- a-SiO2 with a surface OH coverage of 4.1 per nm², WF6 adsorbed on a full inhibitor layer of bis(dimethylamino)dimethylsilane (bound by SiMe2(NMe2)2 + H* → SiC4H12N* + C2H7N; 2.1 per nm²), less one molecule per cell,, supercell area 1.45 nm², p_gas = 10 Pa: transition-state theory on HSE06-D3(BJ)//r²SCAN+rVV10 (remark: not checked against measurements; one patch of a glass that a learned potential made; the reference layer relaxed to a lower form; the slab has a lower form; with estimated vibrations) log10 of the equilibrium fractional coverage by the intact molecule at 400 °C, ignoring reactions -8.5